Relaxed structures from a DFT study of Lu on W's site in free-standing monolayer 2H-WSe2

They can include metastable forms and reference structures, such as a clean host or a free molecule. Learned potentials proposed many of the starting structures, and made any amorphous part.

A slab (LuSe72W35, charge -1), relaxed in HSE06:
108
Lattice="19.7233 0 0 -9.8616 17.0809 0 0 0 19" pbc="T T F"
Se 6.578 1.898 7.838
Se 9.862 1.899 7.838
Se 13.145 1.898 7.839
Se 0.001 2.086 7.809
Se 4.932 4.746 7.839
Se 8.219 4.744 7.84
Se 11.505 4.744 7.84
Se 14.791 4.746 7.84
Se -1.659 4.83 7.819
Se 1.66 4.831 7.819
Se -3.293 7.615 7.834
Se 0 7.625 7.835
Se 3.294 7.614 7.835
Se 6.576 7.589 7.839
Se 9.862 7.587 7.838
Se 13.148 7.589 7.839
Se -4.918 10.428 7.831
Se -1.639 10.443 7.834
Se 1.64 10.443 7.834
Se 4.919 10.428 7.831
Se 8.215 10.428 7.841
Se 11.508 10.428 7.841
Se -6.538 13.242 7.839
Se 6.537 13.243 7.839
Se -3.267 13.269 7.835
Se 0 13.279 7.833
Se 3.267 13.27 7.835
Se 9.862 13.272 7.843
Se -8.059 16.044 7.795
Se 8.06 16.045 7.798
Se -4.852 16.104 7.821
Se -1.624 16.124 7.835
Se 1.625 16.124 7.835
Se 4.853 16.105 7.822
Se 3.269 1.883 7.874
Se 16.453 1.884 7.874
W 9.862 -0.001 9.5
W 4.936 2.847 9.5
W 8.221 2.845 9.5
W 11.503 2.845 9.5
W 14.787 2.848 9.501
W -1.656 2.985 9.5
W 1.655 2.986 9.5
W -3.298 5.73 9.5
W 0.001 5.741 9.5
W 3.299 5.729 9.5
W 6.574 5.694 9.5
W 9.862 5.692 9.5
W 13.15 5.694 9.5
W -4.931 8.545 9.5
W 4.932 8.545 9.5
W 8.219 8.532 9.5
W 11.505 8.532 9.5
W -1.646 8.558 9.5
W 1.647 8.558 9.5
W -6.549 11.357 9.5
W -3.278 11.377 9.5
W 0.001 11.389 9.5
W 3.279 11.378 9.5
W 6.549 11.358 9.5
W 9.862 11.378 9.5
W -4.893 14.218 9.5
W -1.631 14.225 9.5
W 1.631 14.225 9.5
W 4.893 14.218 9.501
W 8.182 14.162 9.5
W 11.541 14.161 9.5
W -6.464 17.012 9.5
W 6.465 17.013 9.501
W -3.253 17.075 9.5
W 3.252 17.075 9.501
Lu 9.864 17.06 9.5
Se 3.269 1.883 11.126
Se 16.453 1.884 11.127
Se 6.578 1.898 11.161
Se 9.862 1.899 11.163
Se 13.145 1.898 11.162
Se 0 2.086 11.192
Se 4.932 4.746 11.161
Se 8.219 4.744 11.16
Se 11.505 4.744 11.16
Se 14.791 4.747 11.161
Se -1.659 4.831 11.181
Se 1.66 4.831 11.182
Se -3.293 7.615 11.166
Se 0 7.625 11.165
Se 3.294 7.614 11.166
Se 6.576 7.589 11.162
Se 9.862 7.587 11.162
Se 13.148 7.589 11.162
Se -4.918 10.428 11.169
Se -1.639 10.443 11.166
Se 1.64 10.443 11.166
Se 4.919 10.428 11.169
Se 8.215 10.428 11.159
Se 11.509 10.428 11.159
Se -6.537 13.242 11.162
Se 6.538 13.243 11.162
Se -3.266 13.269 11.165
Se 0 13.279 11.167
Se 3.267 13.269 11.166
Se 9.862 13.272 11.158
Se -8.058 16.044 11.205
Se 8.061 16.045 11.204
Se -4.852 16.105 11.179
Se -1.625 16.124 11.165
Se 1.624 16.124 11.165
Se 4.852 16.105 11.179

A slab (LuSe72W35, charge -2, net moment 1 μB), relaxed in r2SCAN+rVV10:
108
Lattice="19.7951 0 0 -9.8975 17.143 0 0 0 19" pbc="T T F"
Se 3.3 1.9 7.849
Se 6.604 1.903 7.838
Se 9.901 1.903 7.835
Se 13.2 1.902 7.836
Se 0.003 2.064 7.802
Se -1.66 4.834 7.82
Se 1.667 4.817 7.829
Se 4.952 4.765 7.837
Se 8.251 4.761 7.836
Se 11.551 4.76 7.838
Se 14.85 4.76 7.836
Se -3.3 7.638 7.832
Se 0.004 7.644 7.832
Se 3.303 7.636 7.829
Se 6.6 7.618 7.837
Se 9.9 7.617 7.836
Se 13.2 7.617 7.835
Se -4.934 10.468 7.83
Se -1.644 10.48 7.83
Se 1.645 10.478 7.831
Se 4.936 10.464 7.829
Se 8.247 10.471 7.837
Se 11.551 10.471 7.838
Se -6.559 13.296 7.83
Se -3.28 13.322 7.832
Se 0 13.326 7.83
Se 3.279 13.317 7.831
Se 6.559 13.291 7.829
Se 9.902 13.335 7.849
Se -8.108 16.11 7.777
Se 8.111 16.109 7.802
Se -4.897 16.175 7.83
Se -1.635 16.182 7.83
Se 1.633 16.181 7.832
Se 4.881 16.163 7.819
Se 16.523 1.889 7.869
W 1.678 2.936 9.5
W 4.952 2.858 9.5
W 8.255 2.856 9.5
W 11.55 2.853 9.5
W 14.851 2.854 9.5
W -1.641 2.973 9.5
W -3.305 5.746 9.5
W 3.31 5.749 9.5
W 6.602 5.714 9.5
W 9.9 5.713 9.5
W 13.202 5.713 9.5
W 0.001 5.755 9.5
W -4.945 8.574 9.5
W -1.646 8.586 9.5
W 1.654 8.585 9.5
W 4.946 8.573 9.5
W 8.25 8.568 9.5
W 11.551 8.566 9.5
W -6.572 11.406 9.5
W -3.287 11.421 9.5
W 0 11.428 9.5
W 3.29 11.418 9.5
W 6.573 11.402 9.5
W 9.898 11.425 9.5
W -8.192 14.224 9.5
W 8.194 14.222 9.5
W -4.918 14.268 9.5
W -1.637 14.279 9.5
W 1.638 14.275 9.5
W 4.914 14.265 9.5
Lu -9.865 17.124 9.5
W -6.517 17.124 9.5
W -3.266 17.132 9.5
W -0.001 17.138 9.5
W 3.269 17.132 9.5
W 6.503 17.077 9.499
Se 16.523 1.889 11.131
Se 3.3 1.9 11.151
Se 6.605 1.903 11.161
Se 9.901 1.903 11.164
Se 13.2 1.902 11.163
Se 0.002 2.064 11.198
Se -1.66 4.834 11.18
Se 1.667 4.817 11.17
Se 4.952 4.765 11.162
Se 8.251 4.761 11.163
Se 11.551 4.76 11.162
Se 14.85 4.76 11.163
Se -3.3 7.638 11.167
Se 0.004 7.644 11.168
Se 3.303 7.636 11.17
Se 6.6 7.618 11.163
Se 9.9 7.617 11.163
Se 13.2 7.617 11.164
Se -4.934 10.468 11.17
Se -1.644 10.48 11.169
Se 1.645 10.478 11.168
Se 4.936 10.464 11.17
Se 8.247 10.471 11.162
Se 11.551 10.471 11.161
Se -6.559 13.296 11.17
Se -3.28 13.322 11.167
Se 0 13.326 11.169
Se 3.279 13.317 11.168
Se 6.559 13.291 11.17
Se 9.902 13.335 11.151
Se -8.108 16.11 11.223
Se 8.111 16.109 11.198
Se -4.896 16.175 11.17
Se -1.635 16.182 11.17
Se 1.633 16.181 11.167
Se 4.881 16.163 11.18

A slab (LuSe72W35, charge -2, net moment 1 μB), relaxed in HSE06:
108
Lattice="19.7233 0 0 -9.8616 17.0809 0 0 0 19" pbc="T T F"
Se 3.292 1.896 7.85
Se 6.581 1.898 7.839
Se 9.864 1.897 7.837
Se 13.152 1.895 7.838
Se 0 2.068 7.799
Se 8.221 4.745 7.837
Se 11.508 4.743 7.839
Se 14.796 4.743 7.838
Se -1.655 4.825 7.818
Se 1.659 4.799 7.832
Se 4.934 4.751 7.839
Se -3.29 7.613 7.834
Se 0.003 7.619 7.833
Se 3.289 7.609 7.83
Se 6.575 7.591 7.838
Se 9.863 7.589 7.837
Se 13.151 7.59 7.837
Se -4.919 10.432 7.831
Se -1.641 10.444 7.832
Se 1.637 10.442 7.832
Se 4.917 10.427 7.83
Se 8.214 10.433 7.839
Se 11.509 10.433 7.839
Se 6.535 13.244 7.833
Se -6.541 13.251 7.832
Se -3.273 13.277 7.834
Se -0.003 13.28 7.832
Se 3.265 13.269 7.833
Se 9.865 13.282 7.85
Se -8.076 16.05 7.767
Se 8.07 16.047 7.799
Se -4.885 16.12 7.832
Se -1.633 16.125 7.831
Se 1.624 16.123 7.834
Se 4.856 16.101 7.819
Se 16.467 1.88 7.88
W 8.225 2.848 9.497
W 11.508 2.843 9.497
W 14.793 2.846 9.499
W 1.681 2.924 9.499
W 4.937 2.851 9.498
W -1.63 2.98 9.5
W -3.295 5.727 9.498
W -0.003 5.737 9.498
W 3.296 5.731 9.498
W 6.579 5.695 9.497
W 9.863 5.693 9.497
W 13.154 5.693 9.497
W -4.93 8.546 9.497
W 4.926 8.543 9.497
W 8.219 8.536 9.497
W 11.508 8.534 9.497
W -1.642 8.557 9.498
W 1.647 8.555 9.497
W -6.551 11.366 9.498
W -3.278 11.382 9.497
W -0.002 11.388 9.497
W 3.276 11.377 9.498
W 6.547 11.36 9.498
W 9.861 11.38 9.498
W -8.171 14.171 9.499
W -4.905 14.219 9.498
W -1.634 14.229 9.497
W 1.63 14.224 9.498
W 4.892 14.215 9.499
W 8.17 14.163 9.499
W 6.466 17.003 9.5
Lu -9.823 17.059 9.501
W -6.496 17.072 9.499
W -3.257 17.071 9.497
W -0.004 17.077 9.497
W 3.255 17.071 9.498
Se 3.292 1.896 11.147
Se 16.467 1.88 11.119
Se 9.865 13.281 11.147
Se 6.581 1.898 11.156
Se 9.864 1.897 11.158
Se 13.151 1.895 11.158
Se 0.001 2.069 11.201
Se 8.221 4.745 11.157
Se 11.508 4.743 11.155
Se 14.795 4.744 11.158
Se -1.655 4.826 11.18
Se 1.66 4.8 11.164
Se 4.934 4.751 11.156
Se -3.29 7.614 11.161
Se 0.003 7.619 11.162
Se 3.29 7.61 11.165
Se 6.575 7.591 11.157
Se 9.863 7.589 11.157
Se 13.15 7.59 11.158
Se -4.919 10.432 11.164
Se -1.641 10.444 11.163
Se 1.637 10.442 11.163
Se 4.916 10.427 11.165
Se 8.214 10.432 11.156
Se 11.509 10.432 11.156
Se 6.535 13.243 11.164
Se -6.54 13.25 11.164
Se -3.273 13.277 11.161
Se -0.004 13.279 11.163
Se 3.264 13.268 11.163
Se -8.075 16.049 11.233
Se 8.07 16.046 11.201
Se -4.884 16.12 11.164
Se -1.633 16.125 11.164
Se 1.623 16.123 11.161
Se 4.855 16.101 11.18

A slab (LuSe72W35, net moment 3 μB), relaxed in HSE06:
108
Lattice="19.7233 0 0 -9.8616 17.0809 0 0 0 19" pbc="T T F"
Se 6.581 1.9 7.838
Se 9.862 1.901 7.835
Se 13.142 1.9 7.838
Se 0 2.086 7.797
Se 4.937 4.749 7.838
Se 8.22 4.746 7.839
Se 11.503 4.746 7.839
Se 14.787 4.749 7.837
Se -1.66 4.826 7.817
Se 1.661 4.826 7.817
Se -3.293 7.611 7.834
Se 0 7.62 7.836
Se 3.294 7.611 7.834
Se 6.578 7.59 7.836
Se 9.862 7.589 7.84
Se 13.146 7.59 7.836
Se -4.917 10.424 7.834
Se -1.638 10.441 7.832
Se 1.639 10.441 7.832
Se 4.917 10.424 7.834
Se 8.217 10.431 7.839
Se 11.507 10.431 7.838
Se -6.511 13.229 7.816
Se 6.511 13.23 7.817
Se -3.261 13.27 7.836
Se 0 13.278 7.831
Se 3.262 13.27 7.837
Se -8.054 16.037 7.799
Se 8.055 16.036 7.798
Se -4.851 16.105 7.816
Se -1.624 16.126 7.834
Se 1.623 16.126 7.834
Se 4.851 16.105 7.816
Se 3.275 1.89 7.871
Se 16.449 1.89 7.871
Se 9.862 13.299 7.871
Lu 0 0.001 9.5
W 9.862 0.003 9.5
W 8.223 2.846 9.5
W 11.501 2.846 9.5
W 4.941 2.852 9.5
W 14.783 2.852 9.5
W -1.657 2.983 9.5
W 1.657 2.983 9.5
W -3.299 5.724 9.5
W 0 5.732 9.5
W 3.299 5.724 9.5
W 6.577 5.697 9.501
W 9.862 5.694 9.501
W 13.147 5.697 9.5
W 4.934 8.539 9.501
W 8.216 8.537 9.501
W 11.507 8.537 9.501
W 14.79 8.539 9.5
W -1.647 8.556 9.5
W 1.647 8.556 9.5
W -6.553 11.363 9.5
W -3.275 11.376 9.5
W 0 11.387 9.5
W 3.275 11.376 9.5
W 6.553 11.362 9.501
W 9.862 11.375 9.501
W -8.104 14.153 9.5
W -4.897 14.214 9.5
W -1.627 14.228 9.5
W 1.628 14.228 9.5
W 4.898 14.215 9.5
W 8.105 14.154 9.501
W -6.448 17.024 9.5
W 6.449 17.023 9.5
W -3.254 17.074 9.5
W 3.254 17.075 9.5
Se 3.275 1.89 11.129
Se 16.449 1.89 11.129
Se 9.862 13.299 11.13
Se 6.581 1.899 11.162
Se 9.862 1.9 11.165
Se 13.142 1.899 11.162
Se 0 2.086 11.203
Se 4.936 4.749 11.163
Se 8.22 4.745 11.162
Se 11.504 4.745 11.161
Se 14.787 4.749 11.162
Se -1.66 4.826 11.183
Se 1.66 4.826 11.183
Se -3.293 7.611 11.166
Se 0 7.62 11.164
Se 3.293 7.611 11.167
Se 6.577 7.59 11.165
Se 9.862 7.589 11.162
Se 13.146 7.59 11.165
Se -4.917 10.424 11.166
Se -1.638 10.441 11.168
Se 1.638 10.441 11.168
Se 4.917 10.424 11.167
Se 8.217 10.432 11.163
Se 11.507 10.432 11.163
Se -6.51 13.23 11.184
Se 6.511 13.23 11.184
Se -3.261 13.27 11.163
Se 0 13.278 11.168
Se 3.262 13.27 11.164
Se -8.055 16.037 11.202
Se 8.054 16.037 11.202
Se -4.851 16.105 11.183
Se -1.623 16.126 11.166
Se 1.624 16.127 11.166
Se 4.851 16.105 11.183

A slab (LuSe72W35, charge -1, net moment 2 μB), relaxed in HSE06:
108
Lattice="19.7233 0 0 -9.8616 17.0809 0 0 0 19" pbc="T T F"
Se 6.577 1.897 7.838
Se 9.862 1.898 7.838
Se 13.146 1.897 7.839
Se 0.001 2.088 7.803
Se 4.932 4.745 7.839
Se 8.218 4.743 7.841
Se 11.505 4.743 7.841
Se 14.792 4.745 7.84
Se -1.658 4.831 7.817
Se 1.659 4.833 7.815
Se -3.294 7.614 7.835
Se 0 7.626 7.836
Se 3.294 7.615 7.835
Se 6.576 7.589 7.838
Se 9.862 7.586 7.838
Se 13.148 7.588 7.839
Se -4.919 10.429 7.831
Se -1.639 10.444 7.834
Se 1.64 10.444 7.834
Se 4.92 10.43 7.831
Se 8.215 10.427 7.841
Se 11.509 10.427 7.842
Se -6.541 13.246 7.84
Se 6.543 13.246 7.84
Se -3.268 13.27 7.836
Se 0.001 13.279 7.834
Se 3.269 13.27 7.836
Se 9.862 13.267 7.84
Se -8.064 16.048 7.79
Se 8.067 16.049 7.792
Se -4.854 16.104 7.818
Se -1.625 16.124 7.836
Se 1.626 16.124 7.836
Se 4.856 16.105 7.82
Se 3.266 1.883 7.878
Se 16.456 1.883 7.877
W 9.862 -0.001 9.501
W 4.937 2.847 9.5
W 8.22 2.843 9.5
W 11.504 2.844 9.501
W 14.786 2.847 9.501
W -1.653 2.99 9.5
W 1.652 2.993 9.5
W -3.297 5.728 9.501
W 0.001 5.74 9.5
W 3.298 5.728 9.5
W 6.573 5.694 9.5
W 9.862 5.691 9.501
W 13.15 5.693 9.501
W -4.932 8.545 9.501
W 4.933 8.546 9.5
W 8.219 8.53 9.5
W 11.505 8.53 9.501
W -1.647 8.559 9.501
W 1.647 8.559 9.5
W -6.55 11.358 9.5
W -3.279 11.377 9.501
W 0.001 11.389 9.501
W 3.28 11.378 9.5
W 6.551 11.359 9.5
W 9.862 11.375 9.5
W -4.894 14.22 9.5
W -1.632 14.225 9.5
W 1.633 14.225 9.501
W 4.895 14.22 9.501
W 8.191 14.163 9.5
W 11.533 14.161 9.5
W -6.464 17.005 9.5
W 6.468 17.007 9.5
W -3.256 17.074 9.5
W 3.256 17.074 9.501
Lu 9.865 17.063 9.5
Se 3.266 1.882 11.122
Se 16.457 1.884 11.124
Se 6.577 1.897 11.162
Se 9.862 1.898 11.163
Se 13.146 1.897 11.163
Se 0.002 2.088 11.197
Se 4.932 4.745 11.161
Se 8.218 4.743 11.16
Se 11.505 4.743 11.16
Se 14.792 4.745 11.161
Se -1.657 4.831 11.184
Se 1.66 4.832 11.185
Se -3.293 7.614 11.166
Se 0 7.625 11.164
Se 3.294 7.615 11.165
Se 6.576 7.589 11.162
Se 9.862 7.586 11.163
Se 13.148 7.588 11.162
Se -4.919 10.429 11.17
Se -1.639 10.444 11.167
Se 1.64 10.444 11.167
Se 4.92 10.429 11.169
Se 8.215 10.427 11.16
Se 11.509 10.427 11.159
Se -6.542 13.246 11.161
Se 6.543 13.246 11.16
Se -3.268 13.27 11.165
Se 0 13.279 11.168
Se 3.269 13.27 11.166
Se 9.862 13.267 11.16
Se -8.064 16.048 11.21
Se 8.067 16.049 11.209
Se -4.854 16.104 11.182
Se -1.626 16.124 11.165
Se 1.626 16.124 11.165
Se 4.856 16.105 11.181

A slab (LuSe72W35, charge +2, net moment 1 μB), relaxed in rev-vdW-DF2:
108
Lattice="19.8263 0 0 -9.9132 17.1701 0 0 0 19" pbc="T T F"
Se 3.28 1.896 7.846
Se 6.615 1.912 7.816
Se 9.913 1.911 7.807
Se 13.211 1.912 7.816
Se 16.546 1.897 7.845
Se 0.001 2.103 7.813
Se 4.964 4.771 7.817
Se 8.263 4.77 7.818
Se 11.563 4.77 7.818
Se 14.862 4.771 7.817
Se -1.673 4.868 7.791
Se 1.674 4.868 7.79
Se 6.614 7.629 7.809
Se 9.913 7.626 7.815
Se 13.212 7.629 7.809
Se -3.314 7.653 7.813
Se 0 7.665 7.816
Se 3.314 7.654 7.814
Se -4.943 10.476 7.809
Se -1.647 10.498 7.808
Se 1.647 10.498 7.808
Se 4.942 10.476 7.809
Se 8.26 10.48 7.816
Se 11.567 10.48 7.816
Se -6.551 13.296 7.807
Se -3.278 13.337 7.813
Se 0 13.347 7.807
Se 3.278 13.338 7.813
Se 6.552 13.295 7.807
Se 9.914 13.353 7.83
Se -8.097 16.125 7.8
Se 8.098 16.125 7.8
Se -4.866 16.187 7.793
Se -1.631 16.212 7.814
Se 1.631 16.212 7.814
Se 4.867 16.187 7.794
W 6.639 0.001 9.5
W 9.913 0.011 9.5
W 13.187 0.002 9.5
W 4.954 2.858 9.5
W 8.269 2.859 9.5
W 11.557 2.859 9.5
W 14.873 2.858 9.5
W -1.669 3.02 9.5
W 1.67 3.02 9.5
W 6.609 5.73 9.5
W 9.913 5.724 9.5
W 13.218 5.73 9.5
W -3.321 5.752 9.5
W 0 5.759 9.5
W 3.321 5.752 9.5
W -1.657 8.606 9.5
W 1.657 8.606 9.5
W 4.966 8.583 9.5
W 8.259 8.577 9.5
W 11.567 8.577 9.5
W 14.86 8.583 9.5
W -6.588 11.412 9.5
W -3.293 11.434 9.5
W 0 11.446 9.5
W 3.294 11.434 9.5
W 6.588 11.411 9.5
W 9.913 11.438 9.5
W -8.183 14.225 9.5
W 8.184 14.226 9.5
W -4.92 14.292 9.5
W -1.635 14.3 9.5
W 1.635 14.3 9.5
W 4.92 14.292 9.5
W -6.476 17.105 9.5
W 6.477 17.107 9.5
Lu 9.913 17.151 9.5
Se 3.28 1.896 11.155
Se 6.616 1.912 11.184
Se 9.913 1.911 11.192
Se 13.211 1.912 11.183
Se 16.546 1.896 11.155
Se 0.001 2.103 11.187
Se 4.964 4.771 11.183
Se 8.263 4.77 11.182
Se 11.564 4.77 11.182
Se 14.862 4.771 11.183
Se -1.673 4.868 11.209
Se 1.674 4.869 11.21
Se 6.614 7.629 11.191
Se 9.913 7.626 11.185
Se 13.212 7.629 11.19
Se -3.314 7.654 11.186
Se 0 7.665 11.184
Se 3.314 7.654 11.187
Se -4.943 10.476 11.19
Se -1.647 10.498 11.192
Se 1.647 10.498 11.192
Se 4.942 10.476 11.19
Se 8.26 10.48 11.184
Se 11.567 10.48 11.184
Se -6.551 13.295 11.193
Se -3.278 13.337 11.186
Se 0 13.347 11.192
Se 3.278 13.338 11.187
Se 6.552 13.295 11.193
Se 9.914 13.353 11.17
Se -8.096 16.125 11.2
Se 8.098 16.125 11.2
Se -4.866 16.187 11.207
Se -1.631 16.212 11.186
Se 1.631 16.212 11.186
Se 4.867 16.187 11.206

A slab (LuSe72W35, charge +1), relaxed in rev-vdW-DF2:
108
Lattice="19.8263 0 0 -9.9132 17.1701 0 0 0 19" pbc="T T F"
Se 3.303 1.906 7.833
Se 6.616 1.913 7.817
Se 9.913 1.914 7.811
Se 13.209 1.913 7.817
Se 16.523 1.906 7.833
Se 0 2.082 7.786
Se -1.672 4.842 7.808
Se 1.672 4.841 7.808
Se 4.965 4.778 7.815
Se 8.264 4.773 7.815
Se 11.562 4.772 7.815
Se 14.861 4.778 7.815
Se -3.309 7.65 7.81
Se 3.309 7.65 7.81
Se 6.612 7.63 7.811
Se 9.913 7.632 7.818
Se 13.214 7.63 7.81
Se 0 7.659 7.811
Se -4.942 10.476 7.814
Se -1.645 10.494 7.808
Se 1.645 10.494 7.809
Se 4.942 10.477 7.815
Se 8.263 10.491 7.818
Se 11.563 10.491 7.817
Se -6.533 13.29 7.787
Se -3.276 13.341 7.814
Se 0 13.349 7.809
Se 3.276 13.341 7.815
Se 6.533 13.29 7.788
Se -8.1 16.121 7.804
Se 8.099 16.121 7.805
Se -4.876 16.195 7.804
Se -1.63 16.213 7.808
Se 1.629 16.213 7.809
Se 4.876 16.195 7.805
Se 9.913 13.395 7.857
Lu 0 0.019 9.502
W 9.913 0.006 9.498
W 4.961 2.87 9.499
W 8.266 2.864 9.498
W 11.56 2.865 9.498
W 14.865 2.87 9.499
W -1.675 2.963 9.499
W 1.675 2.963 9.499
W 6.614 5.729 9.498
W 9.913 5.725 9.498
W 13.212 5.729 9.498
W -3.323 5.755 9.498
W 0 5.765 9.499
W 3.323 5.755 9.499
W -1.654 8.599 9.498
W 1.654 8.599 9.498
W 4.96 8.58 9.499
W 8.256 8.585 9.499
W 11.571 8.585 9.499
W 14.866 8.58 9.498
W -6.593 11.424 9.499
W -3.288 11.435 9.498
W 0 11.447 9.498
W 3.288 11.435 9.499
W 6.593 11.424 9.5
W 9.913 11.454 9.5
W -8.117 14.228 9.5
W 8.118 14.229 9.502
W -4.926 14.284 9.498
W -1.635 14.307 9.498
W 1.635 14.307 9.499
W 4.926 14.285 9.5
W -6.491 17.143 9.499
W 6.491 17.143 9.501
W -3.263 17.168 9.498
W 3.263 17.168 9.499
Se 9.914 13.395 11.144
Se 3.304 1.906 11.166
Se 6.617 1.913 11.18
Se 9.913 1.914 11.185
Se 13.209 1.914 11.18
Se 16.522 1.907 11.166
Se 0 2.084 11.214
Se -1.672 4.843 11.19
Se 1.672 4.842 11.19
Se 4.965 4.778 11.183
Se 8.264 4.772 11.182
Se 11.562 4.772 11.182
Se 14.861 4.778 11.183
Se -3.309 7.65 11.187
Se 3.309 7.65 11.187
Se 6.612 7.63 11.187
Se 9.913 7.632 11.179
Se 13.215 7.63 11.186
Se 0 7.659 11.186
Se -4.941 10.476 11.182
Se -1.645 10.494 11.188
Se 1.645 10.494 11.189
Se 4.941 10.476 11.184
Se 8.263 10.49 11.182
Se 11.564 10.49 11.181
Se -6.531 13.289 11.211
Se -3.275 13.341 11.182
Se 0 13.349 11.188
Se 3.275 13.341 11.184
Se 6.532 13.29 11.213
Se -8.098 16.12 11.197
Se 8.097 16.121 11.199
Se -4.875 16.194 11.193
Se -1.629 16.213 11.188
Se 1.629 16.213 11.188
Se 4.874 16.195 11.195

A slab (LuSe72W35, net moment 3 μB), relaxed in rev-vdW-DF2:
108
Lattice="19.8263 0 0 -9.9132 17.1701 0 0 0 19" pbc="T T F"
Se 3.292 1.9 7.849
Se 6.614 1.91 7.821
Se 9.913 1.911 7.815
Se 13.212 1.91 7.817
Se 16.535 1.901 7.844
Se 0.001 2.078 7.785
Se -1.667 4.843 7.801
Se 1.669 4.842 7.804
Se 4.96 4.772 7.822
Se 8.262 4.77 7.821
Se 11.564 4.771 7.819
Se 14.866 4.774 7.818
Se -3.309 7.65 7.814
Se 3.309 7.648 7.817
Se 6.611 7.629 7.817
Se 9.913 7.629 7.82
Se 13.215 7.63 7.815
Se 0.001 7.656 7.818
Se -4.943 10.48 7.814
Se -1.646 10.496 7.812
Se 1.648 10.495 7.813
Se 4.944 10.478 7.815
Se 8.26 10.486 7.819
Se 11.567 10.487 7.819
Se -6.553 13.305 7.802
Se -3.282 13.342 7.817
Se 0 13.348 7.812
Se 3.282 13.341 7.816
Se 6.554 13.303 7.799
Se 9.914 13.368 7.844
Se -8.111 16.13 7.785
Se 8.117 16.132 7.781
Se -4.884 16.194 7.802
Se -1.634 16.212 7.815
Se 1.634 16.211 7.813
Se 4.886 16.194 7.798
Lu 0.003 0 9.5
W 9.914 0.003 9.5
W 4.962 2.864 9.504
W 8.266 2.861 9.502
W 11.562 2.861 9.499
W 14.865 2.864 9.498
W -1.666 2.98 9.501
W 1.665 2.979 9.503
W 6.61 5.727 9.502
W 9.913 5.723 9.501
W 13.217 5.728 9.499
W -3.315 5.752 9.5
W 0.001 5.757 9.502
W 3.315 5.752 9.503
W -1.655 8.6 9.5
W 1.656 8.6 9.502
W 4.96 8.583 9.502
W 8.258 8.582 9.501
W 11.568 8.582 9.5
W 14.867 8.584 9.5
W -6.588 11.423 9.5
W -3.292 11.436 9.5
W 0.001 11.447 9.5
W 3.293 11.437 9.5
W 6.59 11.423 9.499
W 9.913 11.44 9.5
W -8.165 14.237 9.501
W 8.166 14.238 9.498
W -4.927 14.292 9.501
W -1.637 14.303 9.5
W 1.638 14.303 9.499
W 4.928 14.292 9.498
W -6.498 17.121 9.503
W 6.501 17.123 9.497
W -3.273 17.165 9.502
W 3.275 17.165 9.498
Se 3.292 1.9 11.158
Se 6.615 1.909 11.184
Se 9.915 1.91 11.185
Se 13.213 1.909 11.18
Se 16.534 1.9 11.153
Se -0.001 2.076 11.219
Se -1.669 4.843 11.2
Se 1.668 4.842 11.202
Se 4.961 4.773 11.185
Se 8.263 4.77 11.182
Se 11.565 4.77 11.18
Se 14.866 4.773 11.18
Se -3.309 7.649 11.185
Se 3.309 7.65 11.188
Se 6.611 7.63 11.187
Se 9.914 7.63 11.181
Se 13.216 7.63 11.185
Se 0 7.657 11.184
Se -4.943 10.48 11.186
Se -1.646 10.496 11.188
Se 1.648 10.497 11.188
Se 4.944 10.48 11.186
Se 8.26 10.487 11.182
Se 11.567 10.488 11.181
Se -6.553 13.304 11.2
Se -3.281 13.341 11.183
Se 0.001 13.349 11.187
Se 3.283 13.342 11.182
Se 6.554 13.305 11.198
Se 9.912 13.368 11.156
Se -8.114 16.13 11.218
Se 8.115 16.132 11.215
Se -4.883 16.193 11.202
Se -1.632 16.211 11.186
Se 1.636 16.211 11.184
Se 4.886 16.194 11.197
